Simulation summary

formula, space group, functional, cell volume per atom [A^3/atom]
aluminum vanadium oxide AlVO₄, P2/c, r2SCAN, 9
TiSiO₄, I4₁/a, MS1, 9
NbAl, Fd-3m, r2SCAN+D3(BJ)-ATM, 17
intermetallic Ti₂Pt₃, C2/m, EAM (force field), 16
intermetallic CrCo₂In, I4/mmm, r2SCAN, 13
indium aluminum phosphide InAl₂P₃, P3m1, WC, 22
Hg₃SSeTe, Imm2, Stillinger-Weber (force field), 29
magnesium zinc tin oxide Mg₃ZnSn₂O₈, R3̄m, PBEsol, 11